First-principles data

## Zn₇MgSe₇Te (P3m1)
DFT-r2SCAN results
CBM effective mass: 0.13 m_e

## ZnNi₂Br₆ (P-31m)
rVV10 results
remark: doubtful
CBM effective mass: 1.28 m_e

## RbTlAu₂I₄ (I222)
GAM results
remark: doubtful
CBM effective mass: 0.95 m_e

## Cd4Zn3S6Se (R3m)
WC results
CBM effective mass: 0.12 m_e